crystal  space group  case  method  remark  ionization potential [eV]
K<sub>2</sub>AgCoH<sub>6</sub>(11-20) surface  P-3m1, no. 164  8.4 Å thick  HLE17  -  4.99
Ga<sub>4</sub>AlP<sub>4</sub>Sb(010) surface  Cm, no. 8  5.9 Å thick  PBEsol  -  5.26
pyrite-type iron ditelluride(001) surface  -  12.4 Å thick  r²SCAN  -  4.92
ScIn<sub>3</sub>GaN<sub>5</sub>(100) surface  Imm2, no. 44  6.9 Å thick  r2SCAN+D3(BJ)-ATM  doubtful: the cells may differ in a second way, such as a distortion that only some of them made, so their differences needn't come from the stated change  5.08
Ca<sub>2</sub>VO<sub>4</sub>  -  (010)-cut slab, ≈14-Å-thick layer, indices in the ordered crystal's lattice basis  HSE12s  -  5.17
Hf<sub>3</sub>SnS<sub>8</sub>  P2/m, no. 10  two-dimensional structure, 1L  rVV10  -  6.66
Ca2ScOsO6  P21/c  (010) surface, 8.4 Å film  r²SCAN  not the ground state  4.90
ordered Ga<sub>0.5</sub>Al<sub>0.5</sub>P(11-20) surface  R-3m, no. 166  7.7 Å thick  r²SCAN  -  5.35
AuGaS<sub>2</sub>(010) surface  Cc, no. 9  16.8 Å thick  EV93  -  5.44
RaAs2O6  P-31m  (10-11) surface, 10.4 Å film  r2SCAN+D3(BJ)-ATM  -  6.88
InGeS<sub>3</sub>  C2/m, no. 12  two-dimensional structure, 2 ML  PBEsol+D3(BJ)  -  5.40
Ca<sub>4</sub>N<sub>2</sub>ClI(11-20) surface  R-3m, no. 166  3.7 Å thick  SOGGA  -  3.06
Na<sub>2</sub>ThAs<sub>2</sub>(10-11) surface  P-3m1, no. 164  17.2 Å thick  r2SCAN+SOC  -  4.49
Cs<sub>2</sub>PdH<sub>2</sub>(001) surface  Pnnm, no. 58  13.6 Å thick  optB88-vdW  -  3.11
AgPbI<sub>3</sub>  Cmc2<sub>1</sub>, no. 36  two-dimensional structure, 2 ML  rev-vdW-DF2  -  6.26
Ga<sub>3</sub>PAs<sub>2</sub>(110) surface  C222<sub>1</sub>, no. 20  15.9 Å thick  SCAN+rVV10  -  5.08